Simulation summary

Calculations on an Pt atom dissolved interstitially in amorphous HfO$_{2}$ (q = +1 e, Fermi level in mid-gap, arithmetic mean over the global-minimum sites of the cells) with PBEsol on r2SCAN geometries (remark: not checked against measurements; a learned potential made the glass; the glass settled further in some cells) yield an E$_{sol}$ (ref. bulk Pt) of 2.85 eV and a formation energy with μ_Pt set to the energy of an isolated Pt atom of -3.57 eV.

With RPBE on rescaled r2SCAN geometries, we obtain for C at a vacancy trap on the Si sublattice of NbSi$_{2}$ (space group P6$_{2}$22) (C coordination: 3 Si, vacancy E$_{f}$ included, C ref.: CH$_{4}$ with H$_{2}$ evolved, Si ref.: pure element) (remark: not checked against measurements) a dissolution energy neglecting zero-point vibrations of 4.84 eV and a dissolution energy with r2SCAN zero-point correction of 4.28 eV.